Simulation summary

PBEsol+U predicts that ZnGaF5 in Immm, No. 71 has an electron effective mass of 0.42 electron masses. r2SCAN+D3(BJ) gives ordered BCl0.5Br2.5 in Pm, No. 6 (4 GPa) a volume of 23.4 Å³ per atom. PBEsol+SOC gives AgLiMnAsTe4 in I-4 a density of states within about 0.2 eV of the Fermi level of 0.238 states/eV per atom, a largest spin moment on one atom of 3.955 μB and a largest orbital moment on one atom, in size of 0.059 μB. r²SCAN gives CTe2 in Cmce, No. 64 a calculated band gap of 1.12 eV. MACE-MPA-0 (machine-learned potential) gives TlRbLa2O4 in P-6m2, No. 187 (remark: without LO-TO splitting) a highest zone-center phonon of 430 cm⁻¹. r2SCAN+D3(BJ) predicts that Sb8Se9 in R-3m (-1% biaxial strain in the (0001) plane) has a volume of 27.4 Å³ per atom. SOGGA11 predicts that Pt16BiSb in C2/m, No. 12 has a density of states within about 0.4 eV of the Fermi level of 0.973 states/eV per atom. PBEsol predicts that ordered In0.625Ga0.125Al0.25Sb in Cm, No. 8 ((001) biaxial strain, ε = +3%) has a density of states within about 0.4 eV of the Fermi level of 0.406 states/eV per atom and a mean in-plane stress, positive in tension of 1.764 GPa.